First-principles data

Within PBE, monoclinic ordered PdNiSi0.5Ge1.5 (Pm) is found to have a mean density of states in a window of roughly ±0.2 eV centred on E_F of 0.294 states/eV per atom.

BAlAsSb (Pmm2) was studied in PBEsol+SOC (remark: doubtful), where its mean density of states in a window of roughly ±0.2 eV centred on E_F equals 0.067 states/eV per atom.

tetragonal Mo4N3 (I4/mmm) was studied in WC, where its mean density of states in a window of roughly ±0.2 eV centred on E_F equals 0.882 states/eV per atom.

Within PBEsol, Ag3Cu3Sn2 (Pmm2) (+4.5% shear strain between [010] and [001]) is found to have a mean density of states in a window of roughly ±0.2 eV centred on E_F of 0.286 states/eV per atom.

BaCd2Sb2 (Cmc21) was studied in PBEsol (remark: doubtful), where its mean density of states in a window of roughly ±0.2 eV centred on E_F equals 0.206 states/eV per atom.

Within AM05, tetragonal Pb2HfRuO6 (I4mm) is found to have a mean density of states in a window of roughly ±0.2 eV centred on E_F of 0.325 states/eV per atom, a spin polarization P close to the Fermi level of -70.79 % and a largest atomic spin magnetic moment of 1.375 μ_B.

Within LDA, orthorhombic ordered CrHf0.5Zr0.5N2 (Cmmm) ((001) plane strained biaxially by -4.5%) is found to have a mean density of states in a window of roughly ±0.2 eV centred on E_F of 0.392 states/eV per atom, a spin polarization P close to the Fermi level of 13.21 % and a largest atomic spin magnetic moment of 2.333 μ_B.

tetragonal Hf2TiN3 (I4/mmm) (+1.5% shear deformation between [110] and [001]) was studied in PBE, where its mean density of states in a window of roughly ±0.2 eV centred on E_F equals 0.340 states/eV per atom, its strain energy E_s equals 1.013 meV atom⁻¹ and its shear stress τ equals 1.905 GPa.

Within revTPSS, cubic PdCd3 (Pm-3m) (ε_[001] = -1.5%, uniaxial) is found to have a mean density of states in a window of roughly ±0.2 eV centred on E_F of 0.302 states/eV per atom and a mean Fermi speed of 11.91 10⁵ m/s.

Within r2SCAN, trigonal VWCN (P3m1) (cell parameters taken from NbWCN) is found to have a mean density of states in a window of roughly ±0.2 eV centred on E_F of 0.153 states/eV per atom and a mean Fermi speed of 2.744 10⁵ m/s.

monoclinic ordered Hf0.6Zr0.4N (C2/m) ((001) plane strained biaxially by +4.5%) was studied in PBE, where its mean density of states in a window of roughly ±0.2 eV centred on E_F equals 0.334 states/eV per atom, its strain energy E_s equals 69.60 meV atom⁻¹ and its average in-plane stress (σ_xx + σ_yy)/2 (tensile > 0) equals 19.66 GPa.

Within MS2, orthorhombic ordered Sn0.5Ge0.5 (Pmma) (P = 6 GPa) (remark: doubtful) is found to have a mean density of states in a window of roughly ±0.2 eV centred on E_F of 0.046 states/eV per atom.

Within r2SCAN+rVV10, NbPtS2Se2 (P-6m2) is found to have a mean density of states in a window of roughly ±0.2 eV centred on E_F of 0.696 states/eV per atom.

rhombohedral TiTaC2 (R-3m) (+3% biaxial strain parallel to (0001), zero out-of-plane strain) was studied in PBEsol, where its mean density of states in a window of roughly ±0.2 eV centred on E_F equals 0.312 states/eV per atom, its mean Fermi speed equals 6.337 10⁵ m/s, its strain energy E_s equals 40.01 meV atom⁻¹ and its average in-plane stress (σ_xx + σ_yy)/2 (tensile > 0) equals 19.38 GPa.

rhombohedral FeCoNi2 (R-3m) (-1.5% biaxial strain parallel to (0001), zero out-of-plane strain) was studied in r2SCAN, where its mean density of states in a window of roughly ±0.2 eV centred on E_F equals 0.846 states/eV per atom, its mean Fermi speed equals 3.709 10⁵ m/s, its spin polarization P close to the Fermi level equals -69.61 % and its largest atomic spin magnetic moment equals 2.732 μ_B.

Within r2SCAN, monoclinic V2TaTiC4 (C2/m) is found to have a mean density of states in a window of roughly ±0.2 eV centred on E_F of 0.421 states/eV per atom.

Within PBE, γ′-Fe3PdN ((001) plane strained biaxially by +2.4%) is found to have a mean density of states in a window of roughly ±0.2 eV centred on E_F of 0.855 states/eV per atom, a spin polarization P close to the Fermi level of -70.93 %, a largest atomic spin magnetic moment of 2.715 μ_B and an average in-plane stress (σ_xx + σ_yy)/2 (tensile > 0) of 7.133 GPa.

TaGe (F-43m) was studied in r2SCAN, where its mean density of states in a window of roughly ±0.2 eV centred on E_F equals 0.685 states/eV per atom, its mean Fermi speed equals 4.365 10⁵ m/s, its elastic tensor component C11 equals 111.2 GPa, its elastic tensor component C12 equals 90.13 GPa and its elastic tensor component C44 equals -8.75 GPa.

trigonal HfZr3CN3 (P3m1) (+2.25% shear deformation between [1-100] and [0001]) was studied in r2SCAN, where its mean density of states in a window of roughly ±0.2 eV centred on E_F equals 0.254 states/eV per atom, its strain energy E_s equals 2.210 meV atom⁻¹ and its shear stress τ equals 2.608 GPa.

trigonal ordered W0.5Mo0.5N (P-3m1) was studied in WC, where its mean density of states in a window of roughly ±0.2 eV centred on E_F equals 0.439 states/eV per atom and its mean Fermi speed equals 7.418 10⁵ m/s.

tetragonal CuO (P4_2/mmc) ((001) plane strained biaxially by +2%) was studied in PBE+D3(BJ), where its mean density of states in a window of roughly ±0.2 eV centred on E_F equals 0.554 states/eV per atom and its mean Fermi speed equals 2.981 10⁵ m/s.

Within PBEsol, rhombohedral WSiC2 (R3m) is found to have a mean density of states in a window of roughly ±0.2 eV centred on E_F of 0.401 states/eV per atom, a mean Fermi speed of 3.432 10⁵ m/s, an isotropically averaged Drude plasma energy of 3.596 eV, a Drude plasma frequency for light polarized in the basal plane of 3.879 eV, a c-axis Drude plasma frequency of 2.949 eV and a ρ_0λ averaged over transport directions of 15.44 10⁻¹⁶ Ω m².

Within r2SCAN, monoclinic Sn6CSi3 (Cm) is found to have a mean density of states in a window of roughly ±0.2 eV centred on E_F of 0.142 states/eV per atom.

Within PBEsol, trigonal Ga3NPAs (P3m1) is found to have a mean density of states in a window of roughly ±0.2 eV centred on E_F of 0.089 states/eV per atom.